Simulation summary

At the r2SCAN level, a Zn atom (bonded to 4 O; 2.47 Å from the defect) at an O vacancy holding one H (charge -1; as H on metal; the missing O was bonded to 1 In and 2 Zn; nearest metals Zn at 1.2 Å, In at 1.9 Å, Zn at 2.1 Å, Ga at 3.1 Å and Zn at 3.7 Å) in amorphous InGaZnO4 of low density (5.53 g/cm³) (remark: such values missed their lab check; a learned potential made the glass; metals trap two of the electrons, and in HSE06 such forms are almost never as stable as charge +1; includes a lasting rearrangement of the glass) shows a ⁶⁷Zn NMR quadrupolar coupling parameter C_Q of 35.5 MHz and an electric-field-gradient (EFG) asymmetry η of 0.63.